Computed values

the aqueous oxidation of the Si-H bond of SiH(SiH3)2-H (a cluster model of silicon) by H2O2 with F⁻, 3 further explicit waters, etchant at 1 mol/L, its parts already together, an alternative to the lowest path found, multistep oxidation by DLPNO-CCSD(T)/CBS//B3LYP-D4 plus ωB97M-V/SMD solvation (remark: this method missed its lab check) → Gibbs free energy barrier at 25 °C (largest rise from the reactants or any preceding minimum) 128.0 kJ mol⁻¹